Calculated properties

| formula | system | functional | remark | result |
|---|---|---|---|---|
| bare rutile SnO2(110) | ordered monolayer of the alcohol C12H26O (R-OH → RO* + H*, R = dodecyl, H* on a surface anion) | rev-vdW-DF2 | not checked against measurements; sensitive to the slab's thickness; a small difference, which magnifies errors | reaction energy per added molecule (on going from 2.33 to 3.11 per nm², negative if favourable) -2.2 eV |
| bare tetragonal SrTiO3(001), SrO-ended | ordered monolayer of the amine C12H27N (R-NH2 → RNH2*, R = dodecyl) | optB88-vdW on rev-vdW-DF2 geometries | not checked against measurements; a small difference, which magnifies errors | reaction energy per added molecule (on going from 3.30 to 4.95 per nm², negative if favourable) -2.2 eV |
| bare CoSi2(111), ending in a Si-Co-Si trilayer | ordered monolayer of the phosphonic acid C8H19O3P (R-PO(OH)2 → RPO3H* + ½ H2, R = octyl) | r2SCAN+rVV10 on rev-vdW-DF2 geometries | not checked against measurements; a small difference, which magnifies errors; at one density or more, a packing that reacted further is lower, so the layer may not last; at one density or more, a proton has passed between the heads, so the equation gives their average form; at one density or more, includes a rearrangement of the surface | reaction energy per added molecule (on going from 3.28 to 4.10 per nm², negative if favourable) -2.9 eV |
| bare Al(111) substrate | ordered monolayer of the carboxylic acid C11H5F17O2 (R-COOH → RCOO* + ½ H2, R = 1H,1H,2H,2H-perfluorodecyl) | optB88-vdW on rev-vdW-DF2 geometries | not checked against measurements; a thicker slab binds a little more weakly; a small difference, which magnifies errors | reaction energy per added molecule (on going from 2.42 to 2.90 per nm², negative if favourable) -3.9 eV; reaction energy per added molecule (on going from 2.90 to 3.63 per nm², negative if favourable) -3.0 eV |
| uncoated beta-Ga2O3(010) | ordered monolayer of the alcohol C8H18O (R-OH → RO* + H*, R = octyl, H* on a surface anion) | BEEF-vdW on rev-vdW-DF2 geometries | not checked against measurements; the uncoated surface has a lower, rebuilt form; a small difference, which magnifies errors; at one density or more, includes a rearrangement of the surface | reaction energy per added molecule (on going from 1.46 to 2.91 per nm², negative if favourable) -1.5 eV; reaction energy per added molecule (on going from 2.91 to 4.37 per nm², negative if favourable) -1.5 eV |
| bare Rh(111) substrate | ordered monolayer of the amine C6H7N (R-NH2 → RNH2*, R = phenyl) | rev-vdW-DF2 | not checked against measurements; a small difference, which magnifies errors | reaction energy per added molecule (on going from 3.22 to 4.02 per nm², negative if favourable) -0.6 eV |
| bare Ag(111) substrate | ordered monolayer of the amine C4H11N (R-NH2 → RNH2*, R = butyl) | r2SCAN+rVV10 on rev-vdW-DF2 geometries | not checked against measurements; a small difference, which magnifies errors; at one density or more, not every molecule is bonded to the surface | reaction energy per added molecule (on going from 3.97 to 4.63 per nm², negative if favourable) 0.0 eV; reaction energy per added molecule (on going from 4.63 to 5.56 per nm², negative if favourable) -1.5 eV |
| bare AlN(10-10) | ordered monolayer of the phosphonic acid C4H11O3P (R-PO(OH)2 → RPO3H* + H*, R = butyl, H* on a surface anion) | r2SCAN+rVV10 on rev-vdW-DF2 geometries | not checked against measurements; a small difference, which magnifies errors; at one density or more, protons moved, so the layer isn't quite the equation's product | reaction energy per added molecule (on going from 2.59 to 3.24 per nm², negative if favourable) -7.4 eV |